DFT results

| crystal | case | functional | remark | defect concentration at which κ_latt(300 K) is 10% below its defect-free value [cm⁻³] | defect concentration at which κ_latt(300 K) is 50% below its defect-free value [cm⁻³] |
|---|---|---|---|---|---|
| 4H-SiC | substitutional Ge on the C site, 4H polytype, hexagonal (h) C site, charge +1, 1 unpaired electron, no free-carrier scattering, averaged over directions | HSE06 (partly with r2SCAN force constants) + T-matrix and Boltzmann transport | the same calculation in r2SCAN missed its lab check on dopants that give free carriers; the defect's scattering is probably a little low; leaves out scattering by the defect's spin or reorientation; rough, as its electronic state depends on the k-points; the force constants are rough | 1.1e+18 | 2.6e+19 |